Calculated properties

According to r²SCAN+rVV10, VSnAs2 (Pmmn) has a largest local moment of 1.87 μ_B, a spontaneous magnetization of 0.00 T, a magnitude of the spin polarisation of the Fermi-level density of states of 0.00 % and an E(lowest non-FM order) − E(FM) of -104 meV per magnetic atom.
At the r²SCAN+rVV10 level, Hg4PoTe3 (P-43m) shows a net magnetic moment μ of 0.0 μ_B/atom.
At the r²SCAN level, monoclinic CaVO3 (P2_1) (remark: the magnetic order is undecided) shows a net magnetic moment μ of 0.2 μ_B/atom.
At the r²SCAN+U level, cubic Cu3Ge2Os2O12 (Pn-3) shows a mass density of 7.83 g/cm3 and a decomposition energy ΔE_d (compound minus competing phases) of 46 meV atom⁻¹.
At the r²SCAN level, tetragonal Hf2Ti2Pd (I4/mmm) shows a compression modulus of 125 GPa.
At the r²SCAN level, orthorhombic In2AlN2 (Pmc2_1) shows a mean atomic volume of 15 Å³/atom.
According to AFQMC on cohesion (with the RPA's size correction), tetragonal Cu2ZnGeS4 (P-42m) has an AFQMC cohesive energy of 3.67 eV atom⁻¹ and a correlation fraction of the cohesive energy (E_coh^corr/E_coh) of 48 %.
According to r²SCAN, orthorhombic Zr4TaB2 (Cmc2_1) has a mass density of 7.95 g/cm3, a decomposition energy ΔE_d (compound minus competing phases) of 32 meV atom⁻¹, a cohesive energy of 6.61 eV atom⁻¹ and a density of states at the Fermi level of 0.51 per eV per atom.
At the r²SCAN level, tetragonal ZrTi2Ni3As (P4/nmm) shows a formation energy of -0.6 eV atom⁻¹.
At the r²SCAN level, orthorhombic La2HfO5 (Pnma) shows a net magnetic moment μ of 0.0 μ_B/atom.
At the r²SCAN level, the (11-2) surface of SrLaYHfO6 (P21) shows a surface formation energy of 1.3 J/m².
According to r²SCAN+DMFT at 600 K with a fixed double counting, paramagnetic, D019 Fe3Ge has a band gap of the paramagnetic state from DMFT of 0.0 eV, a largest single-axis instantaneous local moment from dynamical mean-field theory of 2.20 μ_B and a largest PM-state long-lived site magnetic moment along one axis calculated with DMFT of 1.49 μ_B.
At the HSE level, tetragonal CrTi2O6 (P4_2/mnm) shows a theoretical energy gap of 1.7 eV.
According to an optimally tuned hybrid (PBE-based), Bi2OS2 (P4/nmm) has a tuned short-range Hartree–Fock exchange fraction of 22.5 % and a WF spread Ω for the orbital used to tune the hybrid of 2.84 Å².
At the r²SCAN+rVV10 level, orthorhombic TeSeO4 (Pmc2_1) shows a mass density of 5.25 g/cm3, a decomposition energy ΔE_d (compound minus competing phases) of 24 meV atom⁻¹ and a cohesive energy of 3.69 eV atom⁻¹. As measured, TeSeO4 (Cc) has a density of 4.927 g/cm³ (X-ray diffraction).
According to r²SCAN+U, monoclinic Lu2MnO4 (P2_1/c) has a largest local moment of 4.17 μ_B, a spontaneous magnetization of 0.00 T and an E(lowest non-FM order) − E(FM) of -35.2 meV per magnetic atom.